{"compound": "Ag2AuZn5", "space_group": "I4/mmm", "method": "DFT (r2SCAN)", "volume-normalised absorption cross-section of a small spherical particle in water over 400–700 nm [μm²/μm³]": 14, "volume-normalised absorption cross-section of a small spherical particle in water over 700–1350 nm [μm²/μm³]": 2.5}
{"compound": "MgTiPtGa", "space_group": "F-43m", "method": "DFT (r2SCAN)", "volume-normalised absorption cross-section of a small spherical particle in water over 400–700 nm [μm²/μm³]": 14, "volume-normalised absorption cross-section of a small spherical particle in water over 700–1350 nm [μm²/μm³]": 5.7}
{"compound": "Cs2Bi3", "space_group": "Fmmm", "method": "r2SCAN+rVV10", "volume-normalised absorption cross-section of a small spherical particle in water over 400–700 nm [μm²/μm³]": 14, "volume-normalised absorption cross-section of a small spherical particle in water over 700–1350 nm [μm²/μm³]": 3.8}
{"compound": "SrZn2Al5", "space_group": "Immm", "method": "DFT (r2SCAN)", "volume-normalised absorption cross-section of a small spherical particle in water over 400–700 nm [μm²/μm³]": 7.4, "volume-normalised absorption cross-section of a small spherical particle in water over 700–1350 nm [μm²/μm³]": 3.4}
{"compound": "Sr3Mg2Sb4", "space_group": "C2/m", "method": "r2SCAN+rVV10", "volume-normalised absorption cross-section of a small spherical particle in water over 400–700 nm [μm²/μm³]": 5.1, "volume-normalised absorption cross-section of a small spherical particle in water over 700–1350 nm [μm²/μm³]": 1.0}
{"compound": "YAuAl4Ge2", "space_group": "R-3m", "method": "DFT (r2SCAN)", "volume-normalised absorption cross-section of a small spherical particle in water over 400–700 nm [μm²/μm³]": 10, "volume-normalised absorption cross-section of a small spherical particle in water over 700–1350 nm [μm²/μm³]": 6.2}
{"compound": "Ca2TiPt3Si4", "space_group": "P-4m2", "method": "DFT (r2SCAN)", "volume-normalised absorption cross-section of a small spherical particle in water over 400–700 nm [μm²/μm³]": 22, "volume-normalised absorption cross-section of a small spherical particle in water over 700–1350 nm [μm²/μm³]": 5.8}
{"compound": "Ba4InSn3", "space_group": "Pmm2", "method": "DFT (r2SCAN)", "volume-normalised absorption cross-section of a small spherical particle in water over 400–700 nm [μm²/μm³]": 14, "volume-normalised absorption cross-section of a small spherical particle in water over 700–1350 nm [μm²/μm³]": 4.1}
{"compound": "Ca2Ir2Ga", "space_group": "C2/c", "method": "DFT (r2SCAN)", "volume-normalised absorption cross-section of a small spherical particle in water over 400–700 nm [μm²/μm³]": 14, "volume-normalised absorption cross-section of a small spherical particle in water over 700–1350 nm [μm²/μm³]": 6.3}
{"compound": "FeCoAlGe", "space_group": "F-43m", "method": "DFT (r2SCAN)", "volume-normalised absorption cross-section of a small spherical particle in water over 400–700 nm [μm²/μm³]": 18, "volume-normalised absorption cross-section of a small spherical particle in water over 700–1350 nm [μm²/μm³]": 4.6}
{"compound": "ZrCuZn", "space_group": "P-62m", "method": "DFT (r2SCAN)", "volume-normalised absorption cross-section of a small spherical particle in water over 400–700 nm [μm²/μm³]": 17, "volume-normalised absorption cross-section of a small spherical particle in water over 700–1350 nm [μm²/μm³]": 4.3}
{"compound": "HfRhZn11", "space_group": "C2/m", "method": "DFT (r2SCAN)", "volume-normalised absorption cross-section of a small spherical particle in water over 400–700 nm [μm²/μm³]": 14, "volume-normalised absorption cross-section of a small spherical particle in water over 700–1350 nm [μm²/μm³]": 4.5}
{"compound": "Pr2Pd2Cd", "space_group": "P4/mbm", "method": "DFT (r2SCAN)", "volume-normalised absorption cross-section of a small spherical particle in water over 400–700 nm [μm²/μm³]": 19, "volume-normalised absorption cross-section of a small spherical particle in water over 700–1350 nm [μm²/μm³]": 6.0}
{"compound": "Lu5Si3C", "space_group": "P63/mcm", "method": "DFT (r2SCAN)", "volume-normalised absorption cross-section of a small spherical particle in water over 400–700 nm [μm²/μm³]": 15, "volume-normalised absorption cross-section of a small spherical particle in water over 700–1350 nm [μm²/μm³]": 6.1}
{"compound": "Nb14IrPt", "space_group": "Cmmm", "method": "DFT (r2SCAN)", "volume-normalised absorption cross-section of a small spherical particle in water over 400–700 nm [μm²/μm³]": 13, "volume-normalised absorption cross-section of a small spherical particle in water over 700–1350 nm [μm²/μm³]": 3.0}
{"compound": "SrMgAu10", "space_group": "Pmmm", "method": "DFT (r2SCAN)", "volume-normalised absorption cross-section of a small spherical particle in water over 400–700 nm [μm²/μm³]": 28, "volume-normalised absorption cross-section of a small spherical particle in water over 700–1350 nm [μm²/μm³]": 5.4}
{"compound": "Zr5Si3N", "space_group": "P63/mcm", "method": "DFT (r2SCAN)", "volume-normalised absorption cross-section of a small spherical particle in water over 400–700 nm [μm²/μm³]": 12, "volume-normalised absorption cross-section of a small spherical particle in water over 700–1350 nm [μm²/μm³]": 5.5}
{"compound": "Y2CoGa4Ge2", "space_group": "I4/mmm", "method": "DFT (r2SCAN)", "volume-normalised absorption cross-section of a small spherical particle in water over 400–700 nm [μm²/μm³]": 10, "volume-normalised absorption cross-section of a small spherical particle in water over 700–1350 nm [μm²/μm³]": 4.7}
{"compound": "Au2PtIn", "space_group": "P4/mmm", "method": "DFT (r2SCAN)", "volume-normalised absorption cross-section of a small spherical particle in water over 400–700 nm [μm²/μm³]": 18, "volume-normalised absorption cross-section of a small spherical particle in water over 700–1350 nm [μm²/μm³]": 6.3}
{"compound": "Pd5AuH4", "space_group": "C2/m", "method": "DFT (r2SCAN)", "volume-normalised absorption cross-section of a small spherical particle in water over 400–700 nm [μm²/μm³]": 23, "volume-normalised absorption cross-section of a small spherical particle in water over 700–1350 nm [μm²/μm³]": 5.2}
{"compound": "Ba4Ag3Zn", "space_group": "Pmm2", "method": "DFT (r2SCAN)", "volume-normalised absorption cross-section of a small spherical particle in water over 400–700 nm [μm²/μm³]": 41, "volume-normalised absorption cross-section of a small spherical particle in water over 700–1350 nm [μm²/μm³]": 6.9}
{"compound": "Ca5In4Ge", "space_group": "P4/mmm", "method": "DFT (r2SCAN)", "volume-normalised absorption cross-section of a small spherical particle in water over 400–700 nm [μm²/μm³]": 26, "volume-normalised absorption cross-section of a small spherical particle in water over 700–1350 nm [μm²/μm³]": 5.3}
{"compound": "Ba2MgAu6Si", "space_group": "R-3m", "method": "DFT (r2SCAN)", "volume-normalised absorption cross-section of a small spherical particle in water over 400–700 nm [μm²/μm³]": 25, "volume-normalised absorption cross-section of a small spherical particle in water over 700–1350 nm [μm²/μm³]": 5.3}
{"compound": "CaZn3", "space_group": "Pnma", "method": "DFT (r2SCAN)", "volume-normalised absorption cross-section of a small spherical particle in water over 400–700 nm [μm²/μm³]": 17, "volume-normalised absorption cross-section of a small spherical particle in water over 700–1350 nm [μm²/μm³]": 4.6}